Simulation summary

AlBAs2 (space group R3m, no. 160), (11-20) surface plane, 7.3 Å slab; HSE06 (remark: doubtful: it includes the strain energy of another functional's geometry); surface energy: 0.63 J/m2
Ga3N2P (space group Cmc2_1, no. 36), (110) surface plane, 10.2 Å slab; r²SCAN; surface energy: 1.10 J/m2
hexagonal Gd2O2S, (10-11) surface plane, 11.8 Å slab; MACE-MPA-0 (machine-learned potential); surface energy: 1.47 J/m2
TiNbMo4Ru2 (space group R-3m, no. 166), (11-20) surface plane, 4.4 Å slab; HISS (remark: doubtful: it includes the strain energy of another functional's geometry); surface energy: 2.62 J/m2